PBEsol on r2SCAN geometries predicts that vacancy-mediated migration of Be in cubic TiC (titanium(IV) carbide) [Fm-3m, no. 225] (on the C sublattice, in a pair with one C vacancy) (remark: the same calculation in r2SCAN missed its lab check) has an activation energy of diffusion at a fixed vacancy concentration of 2.01 eV.

r²SCAN predicts that vacancy-mediated migration of Ir in trigonal Ni<sub>2</sub>Al<sub>3</sub> [P-3m1, no. 164] (on the Al sublattice, in a pair with one Al vacancy) (remark: this method missed its lab check) has an activation energy of diffusion at a fixed vacancy concentration of 1.18 eV.

PBEsol on r2SCAN geometries gives vacancy-mediated migration of Cd in cubic TaC (tantalum(IV) carbide) [Fm-3m, no. 225] (on the Ta sublattice, in a pair with one Ta vacancy) (remark: the same calculation in r2SCAN missed its lab check; an upper bound) an activation energy of diffusion at a fixed vacancy concentration of 5.42 eV.

r²SCAN predicts that vacancy-mediated migration of Hf in cubic ZrC (zirconium(IV) carbide) [Fm-3m, no. 225] (on the Zr sublattice, in a pair with one Zr vacancy) (remark: this method missed its lab check; a lower resting form isn't counted; a lower path may be missing) has an activation energy of diffusion at a fixed vacancy concentration of 5.07 eV.

r²SCAN gives vacancy-mediated migration of Zn in hexagonal Pd<sub>2</sub>Si (dipalladium silicide) [P-62m, no. 189] (on the Pd sublattice, in a pair with one Pd vacancy) (remark: this method missed its lab check) an activation energy of diffusion at a fixed vacancy concentration of 1.01 eV.

RPBE on r2SCAN geometries predicts that vacancy-mediated migration of Ru in cubic Mo<sub>3</sub>Si (trimolybdenum silicide) [Pm-3n, no. 223] (on the Mo sublattice, in a pair with one Mo vacancy) (remark: the same calculation in r2SCAN missed its lab check; an upper bound) has an activation energy of diffusion at a fixed vacancy concentration of 2.35 eV.

optB86b-vdW on r2SCAN geometries gives vacancy-mediated migration of Y in orthorhombic TiSi (titanium monosilicide) [Pnma, no. 62] (on the Ti site, paired with a V_Ti, axes b < c < a) (remark: the same calculation in r2SCAN missed its lab check) an activation energy of diffusion at a fixed vacancy concentration of 3.16 eV.

RPBE on r2SCAN geometries predicts that vacancy-mediated migration of Fe in tetragonal Ti<sub>2</sub>N (dititanium nitride) [P4<sub>2</sub>/mnm, no. 136] (on the Ti sublattice, in a pair with one Ti vacancy) (remark: the same calculation in r2SCAN missed its lab check) has an activation energy of diffusion at a fixed vacancy concentration of 1.80 eV.

r²SCAN predicts that Cd migration by the vacancy mechanism in NbC [Fm-3m] (on C's site, paired with a vacancy of C) (remark: this method missed its lab check) has an activation energy of diffusion at a fixed vacancy concentration of 2.97 eV.

PBEsol on r2SCAN geometries predicts that vacancy-mediated migration of Cr in cubic PtAl<sub>2</sub> (platinum dialuminide) [Fm-3m, no. 225] (on the Al sublattice, in a pair with one Al vacancy) (remark: the same calculation in r2SCAN missed its lab check) has an activation energy of diffusion at a fixed vacancy concentration of 0.95 eV.

r²SCAN predicts that vacancy-mediated migration of K in hexagonal HfB<sub>2</sub> (hafnium diboride) [P6/mmm, no. 191] (on the Hf sublattice, in a pair with one Hf vacancy) (remark: this method missed its lab check; may not be converged with the cell's size) has an activation energy of diffusion at a fixed vacancy concentration of 5.98 eV.

optB86b-vdW on r2SCAN geometries predicts that vacancy-mediated migration of Os in tetragonal WSi<sub>2</sub> (tungsten silicide) [I4/mmm, no. 139] (on the W sublattice, in a pair with one W vacancy) (remark: the same calculation in r2SCAN missed its lab check; may not be converged with the cell's size; an upper bound) has an activation energy of diffusion at a fixed vacancy concentration of 6.24 eV.

optB86b-vdW on r2SCAN geometries predicts that W migration by the vacancy mechanism in Mo3Al [Pm-3n] (on Mo's site, paired with a vacancy of Mo) (remark: the same calculation in r2SCAN missed its lab check) has an activation energy of diffusion at a fixed vacancy concentration of 3.36 eV.

PBEsol on r2SCAN geometries gives vacancy-mediated migration of In in cubic RuSi (ruthenium monosilicide) [Pm-3m, no. 221] (on the Si sublattice, in a pair with one Si vacancy) (remark: the same calculation in r2SCAN missed its lab check) an activation energy of diffusion at a fixed vacancy concentration of 2.23 eV.

RPBE on r2SCAN geometries predicts that Au migration by the vacancy mechanism in ScAl [Pm-3m] (on Sc's site, paired with a vacancy of Sc) (remark: the same calculation in r2SCAN missed its lab check; the whole cell distorts, so it may depend on the cell's size; an upper bound) has an activation energy of diffusion at a fixed vacancy concentration of 0.96 eV.

r²SCAN gives vacancy-mediated migration of Ru in cubic OsAl [Pm-3m, no. 221] (on the Os sublattice, in a pair with one Os vacancy) (remark: this method missed its lab check; an upper bound) an activation energy of diffusion at a fixed vacancy concentration of 2.79 eV.

r²SCAN gives vacancy-mediated migration of Co in tetragonal CuAl<sub>2</sub> (copper dialuminide) [I4/mcm, no. 140] (begun from Co on an Al site and an Al vacancy, lowest pair configuration with Co relocated to an Cu site) (remark: this method missed its lab check) an activation energy of diffusion at a fixed vacancy concentration of 0.73 eV.

r²SCAN gives vacancy-mediated migration of Pd in hexagonal TaN (tantalum(III) nitride) [P-62m, no. 189] (on the Ta sublattice, in a pair with one Ta vacancy) (remark: this method missed its lab check; may not be converged with the cell's size) an activation energy of diffusion at a fixed vacancy concentration of 3.64 eV.

r²SCAN gives vacancy-mediated migration of Sb in cubic IrAl [Pm-3m, no. 221] (on the Ir sublattice, in a pair with one Ir vacancy) (remark: this method missed its lab check; the ideal crystal is unstable in this method; may not be converged with the cell's size; an upper bound) an activation energy of diffusion at a fixed vacancy concentration of 3.87 eV.

optB86b-vdW on r2SCAN geometries predicts that vacancy-mediated migration of Ir in tetragonal NbAl<sub>3</sub> (niobium trialuminide) [I4/mmm, no. 139] (on the Al sublattice, in a pair with one Al vacancy) (remark: the same calculation in r2SCAN missed its lab check) has an activation energy of diffusion at a fixed vacancy concentration of 1.92 eV.

PBEsol on r2SCAN geometries predicts that vacancy-mediated migration of Hf in cubic NiSi<sub>2</sub> (nickel disilicide) [Fm-3m, no. 225] (on the Ni sublattice, in a pair with one Ni vacancy) (remark: the same calculation in r2SCAN missed its lab check) has an activation energy of diffusion at a fixed vacancy concentration of 1.42 eV.

PBEsol on r2SCAN geometries gives vacancy-mediated migration of Si in cubic NiAl (nickel monoaluminide) [Pm-3m, no. 221] (begun from Si on an Ni site and an Ni vacancy, lowest pair configuration with Si relocated to an Al site) (remark: the same calculation in r2SCAN missed its lab check; an upper bound) an activation energy of diffusion at a fixed vacancy concentration of 1.90 eV.

PBEsol on r2SCAN geometries gives vacancy-mediated migration of Sc in hexagonal Ti<sub>3</sub>SiC<sub>2</sub> (titanium carbosilicide) [P6<sub>3</sub>/mmc, no. 194] (on the Si sublattice, in a pair with one Si vacancy) (remark: the same calculation in r2SCAN missed its lab check) an activation energy of diffusion at a fixed vacancy concentration of 1.03 eV.

RPBE on r2SCAN geometries gives Os migration by the vacancy mechanism in Ti2CN [I41/amd] (an ordered alloy, on Ti's site, paired with a vacancy of Ti) (remark: the same calculation in r2SCAN missed its lab check) an activation energy of diffusion at a fixed vacancy concentration of 3.51 eV.